Calculated properties

V3Mo2Ru in Cmmm
functional: DFT-r2SCAN
plasma frequency ωp: 5.66 eV
root-mean-square Fermi velocity: 5.75 ×10⁵ m/s
ρλ: 9.33 ×10⁻¹⁶ Ω m²
minimum plasma frequency: 5.63 eV
largest principal value of ωp: 5.68 eV
figure of merit ρλ along the optimal transport axis: 9.17 ×10⁻¹⁶ Ω m²

Sc6GaAl in P4/mmm
functional: DFT-r2SCAN
plasma frequency ωp: 2.78 eV
root-mean-square Fermi velocity: 3.04 ×10⁵ m/s
ρλ: 21.2 ×10⁻¹⁶ Ω m²
spin polarisation of the current: 22 %

MgNi6Al5 in No. 71
functional: DFT-r2SCAN
plasma frequency ωp: 6.26 eV
root-mean-square Fermi velocity: 6.46 ×10⁵ m/s
ρλ: 8.42 ×10⁻¹⁶ Ω m²
minimum plasma frequency: 6.01 eV
largest principal value of ωp: 6.41 eV
figure of merit ρλ along the optimal transport axis: 8.06 ×10⁻¹⁶ Ω m²

A15 Ti3Ir in No. 223
functional: DFT-r2SCAN
plasma frequency ωp: 3.23 eV
root-mean-square Fermi velocity: 2.59 ×10⁵ m/s
ρλ: 13.0 ×10⁻¹⁶ Ω m²
spin polarisation of the current: 9 %

Pt2In3 in No. 164
functional: DFT-r2SCAN
plasma frequency ωp: 5.38 eV
root-mean-square Fermi velocity: 10.5 ×10⁵ m/s
ρλ: 18.6 ×10⁻¹⁶ Ω m²
minimum plasma frequency: 4.17 eV
largest principal value of ωp: 5.89 eV
figure of merit ρλ along the optimal transport axis: 15.8 ×10⁻¹⁶ Ω m²

Sc5Te2 in No. 63
functional: DFT-r2SCAN
plasma frequency ωp: 2.39 eV
root-mean-square Fermi velocity: 2.58 ×10⁵ m/s
ρλ: 24.7 ×10⁻¹⁶ Ω m²
minimum plasma frequency: 1.12 eV
largest principal value of ωp: 2.91 eV
figure of merit ρλ along the optimal transport axis: 16.8 ×10⁻¹⁶ Ω m²

Rb2Mg5Pb3 in No. 139
functional: DFT-r2SCAN
plasma frequency ωp: 2.01 eV
root-mean-square Fermi velocity: 3.47 ×10⁵ m/s
ρλ: 46.5 ×10⁻¹⁶ Ω m²
minimum plasma frequency: 0.53 eV
largest principal value of ωp: 2.44 eV
figure of merit ρλ along the optimal transport axis: 31.9 ×10⁻¹⁶ Ω m²

Nb2NiP in No. 11
functional: DFT-r2SCAN
plasma frequency ωp: 3.37 eV
root-mean-square Fermi velocity: 3.46 ×10⁵ m/s
ρλ: 15.7 ×10⁻¹⁶ Ω m²
minimum plasma frequency: 2.79 eV
largest principal value of ωp: 3.92 eV
figure of merit ρλ along the optimal transport axis: 11.5 ×10⁻¹⁶ Ω m²

Cr2MnRh6 in C2/m
functional: DFT-r2SCAN
plasma frequency ωp: 2.96 eV
root-mean-square Fermi velocity: 2.34 ×10⁵ m/s
ρλ: 14.6 ×10⁻¹⁶ Ω m²
minimum plasma frequency: 2.45 eV
largest principal value of ωp: 3.51 eV
figure of merit ρλ along the optimal transport axis: 10.5 ×10⁻¹⁶ Ω m²

Ca2CuP in No. 38
functional: DFT-r2SCAN
plasma frequency ωp: 1.46 eV
root-mean-square Fermi velocity: 2.26 ×10⁵ m/s
ρλ: 55.6 ×10⁻¹⁶ Ω m²
minimum plasma frequency: 1.05 eV
largest principal value of ωp: 1.69 eV
figure of merit ρλ along the optimal transport axis: 43.6 ×10⁻¹⁶ Ω m²

ordered Ag3In0.2Al0.8 in No. 123
functional: DFT-r2SCAN
plasma frequency ωp: 7.77 eV
root-mean-square Fermi velocity: 11.9 ×10⁵ m/s
ρλ: 10.0 ×10⁻¹⁶ Ω m²
minimum plasma frequency: 7.50 eV
largest principal value of ωp: 7.91 eV
figure of merit ρλ along the optimal transport axis: 9.68 ×10⁻¹⁶ Ω m²

MgPdTi6S12 in No. 12
functional: DFT-r2SCAN
plasma frequency ωp: 1.99 eV
root-mean-square Fermi velocity: 2.37 ×10⁵ m/s
ρλ: 32.3 ×10⁻¹⁶ Ω m²
minimum plasma frequency: 1.46 eV
largest principal value of ωp: 2.29 eV
figure of merit ρλ along the optimal transport axis: 26.0 ×10⁻¹⁶ Ω m²